Task: estimate the DFT-r2SCAN result for MoSn2 (space group P6422) (remark: doubtful: it includes the strain energy of another functional's geometry).
Answer: heat of formation 0.23 eV atom⁻¹

Task: estimate the DFT-PBEsol result for Cr3Si-type Nb3Sb (uniaxially strained by +1.6% along [001]) (remark: doubtful).
Answer: DOS within ~0.2 eV of EF 0.473 states/eV per atom

Task: estimate the DFT (LDA) result for Ti3Mo3Co7 (space group R3m) (+1.5% biaxial strain in the (11-20) plane).
Answer: DOS within ~0.4 eV of EF 1.426 states/eV per atom

Q: What does PET-OMAD-S+D3(BJ) (machine-learned potential) give for Bi2SbTe3 (space group P3m1) (+1% biaxial strain in the (0001) plane)?
A: The strain energy per atom is 0.637 meV/atom and the average in-plane stress (tensile positive) is 0.337 GPa.

Task: estimate the CHGNet 0.3.0 (machine-learned potential) result for ordered Sc0.5Ga0.25Al0.25N (space group Cm) (-4.5% (001) biaxial strain).
Answer: atomic volume 10.5 A^3/atom

Q: What does vdW-DF-C09 give for Sr2TiSnO6 (space group P4/mmm) (4 GPa)?
A: The conduction-band effective mass is 0.63 m_e.

Task: estimate the DFT-HSE06 result for ScB3N4 (space group Imm2) (3 GPa).
Answer: calculated band gap 2.91 eV

Task: estimate the DFT-PBE result for Al2NP (space group R3m) (+0.75% (0001) biaxial strain).
Answer: strain energy per atom 1.196 meV/atom and average in-plane stress (tensile positive) 1.692 GPa